Calculated properties

When RuAs2O6 [P42/mnm] is calculated with DFT (r2SCAN), the cell volume per atom is 10.3 Å^3/atom.